Calculated properties

Formula; Space group; Case; Method; Remark; Result
TiSi2; Fddd; S migration by the interstitial mechanism, at rest S takes a site of Si and pushes that atom out, at the highest saddle for diffusion in three dimensions, S next to 4 Si and 5 Ti, host Si displaced off the lattice sites; DFT (r2SCAN); -; "minimum S-Si distance 2.27 angstrom; minimum S-Ti distance 2.42 angstrom; distance from S to the nearest ideal Si lattice site (vacant) 1.36 angstrom; site-to-site distance d for the S jump 1.84 angstrom"
S at the asymmetric 60° grain boundary (-9 3 4)/(-5 -1 20) in C11b MoSi2; -; lowest arrangement found, 3.32 solute atoms per nm²; DFT (r2SCAN); "the solute changed the boundary's structure; a lower structure may exist"; "shortest S–Si interatomic distance 2.27 angstrom; mean atomic volume of the S solutes from Voronoi tessellation 17.9 Å3"